{"formula": "MgZnO2", "sg": "Pmc21", "case": "Ge on Mg's site, an ordered alloy", "xc": "r²SCAN", "remark": "this charge state isn't settled", "Bader charge of the Ge atom in charge state +2 [e]": 2.43, "Bader charge of the Ge atom in charge state 0 [e]": 1.31}